RPBE//r2SCAN+rVV10 predicts that the etch step (*O)3Si(OH) + HF(g) → (*O)2SiF(OH) + *OH (HF breaking the Si-O back bond) on amorphous SiO₂ bearing 2.1 trimethylsiloxy groups and 2.1 OH groups per nm² (Si center with Si-O distances of 1.60, 1.61, 1.62 and 1.65 Å before reaction, 1.60 Å bond cleaved, 1.45 nm² simulation cell) (remark: r2SCAN+rVV10 missed its lab check on barriers; one patch of a glass that a learned potential made; one site of one small amorphous model) has an energy barrier from the adsorbed reactants to the transition state of 1.58 eV, a transition-state energy relative to the separated reactants of 1.40 eV and a reverse barrier of 0.39 eV.
HSE06-D3(BJ)//r2SCAN+rVV10 predicts that the reaction SiH4(g) + Cl* → H* + SiH3Cl(g) (exchange with a surface group; the two bonds swap partners) at a surface Si atom on chlorine-terminated Si(111) surface (surface cell area 1.15 nm²) (remark: not checked against measurements) has an activation barrier from the adsorbed state of 2.03 eV, a transition-state energy relative to the separated reactants of 1.85 eV, a backward barrier from the adsorbed products of 2.16 eV and a ΔE‡_overall, largest rise from any state to a subsequent one, desorption step included of 2.03 eV.